First-principles data

## aluminum orthophosphate (AlPO₄) (I4̄)
DFT-PBEsol results
Hill shear modulus: 21.21 GPa
isotropic Young's modulus in the Voigt–Reuss–Hill (VRH) scheme: 46.17 GPa
C11: 64.32 GPa
C12: -28.46 GPa
C13: 12.24 GPa
expt.: AlPO4 (berlinite, P3121): shear modulus 33 GPa (single crystal, 298 K, isotropic average)

## CoNi₃Te₈ (R3̄)
PET-OMat-S (machine-learned potential) results
compression modulus: 83 GPa

## MgZn₂S₂Se (I4̄m2)
DFT-PBEsol results
hole conductivity effective mass (directional harmonic mean): 0.409 mₑ
Hill shear modulus: 25.66 GPa
isotropic Young's modulus in the Voigt–Reuss–Hill (VRH) scheme: 68.28 GPa
C11: 111.1 GPa
C12: 33.93 GPa

## Mg₂Ga₂O₅ (R3m)
DFT-PBEsol results
compression modulus: 159 GPa

## W₃Zn₂CdGa₆ (Fmmm)
HSE12 results
theoretical energy band gap: 0.00 eV

## Cs2Ac2SeS3 (Pm), +1.6% uniaxial strain along [100]
PBEsol+SOC results
theoretical minimum direct energy gap: 2.333 eV

## Ir₆Zn₃Al₂Ga (Immm), [001], [010] shear strain component = +2.4%
DFT (LDA) results
theoretical energy band gap: 0.00 eV

## ordered Sc₀.₅In₀.₅N (Pmmn)
DFT-r2SCAN results
remark: doubtful
electron band mass: 0.75 mₑ